Task: estimate the DFT-r2SCAN result for the (11-20) surface of CsICl6 (space group R-3m) (10.0 Å film).
Answer: electron affinity χ 5.0 eV

Task: estimate the DFT-HSE06 result for a (100) slab of HfZrSn2S8 (about 12 Å thick).
Answer: electron affinity χ 5.3 eV

Task: estimate the WC result for a (001)-oriented anti-PbCl2-type Rb2Te surface (10.9 Å film).
Answer: electron affinity χ 0.9 eV
As measured, Rb2Te (phase not stated) has an electron affinity of 0.5 eV.

Task: estimate the DFT-r2SCAN result for a (110)-oriented Hf2Pt2InSb surface (space group I-42d, no. 122) (4.5 Å film).
Answer: electron affinity χ 4.0 eV

Task: estimate the DFT-r2SCAN result for a (11-20)-oriented FrYO2 surface (space group P63/mmc, no. 194) (8.9 Å film).
Answer: electron affinity χ 0.8 eV

Task: estimate the DFT-HSE06 result for a (11-20)-oriented RaGaAs surface (space group P3m1, no. 156) (6.5 Å film).
Answer: electron affinity χ 2.5 eV

Task: estimate the DFT-PBEsol result for a (100)-oriented β-TaNO surface (14.7 Å film).
Answer: electron affinity χ 5.2 eV

Task: estimate the HSE06+D3 result for a two-dimensional (2D) nanosheet of ScSeCl (space group Pmmn, no. 59) (2 layers).
Answer: electron affinity χ 4.2 eV